## NbTaAl in Imma
PET-OMat-S (machine-learned potential) results
remark: without LO-TO splitting
ω_max(Γ): 480 cm^-1